DFT results

- thortveitite-type lutetium pyrosilicate: DFT-r2SCAN O rms displacement from equilibrium along a, ⟨u_a²⟩^(1/2), at 298 K 0.080 Å, rms displacement of O along the b axis at 298 K 0.094 Å, O c-axis RMS displacement at 298 K 0.086 Å
- Ba₂CoF₆ [P1̄], at 300 K: r2SCAN+U lattice thermal conductivity (κl) along [100] 1.7 W m⁻¹ K⁻¹, κL,b 1.6 W m⁻¹ K⁻¹, phonon thermal conductivity parallel to c 1.1 W m⁻¹ K⁻¹
- Sr3W2O9 [R-3c]: DFT-HSE06 electronic contribution to the dielectric constant 3.68, index of refraction 1.92, refractive index anisotropy (Δn) 0.011, sub-bandgap reflectance 0.099, electronic dipole polarizability 21.1 Å³ per formula unit
- 4H-BaSrMn₂O₆, at 300 K: r2SCAN+U ω at 50% κph accumulation 92 cm⁻¹, ω at 90% κph accumulation 342 cm⁻¹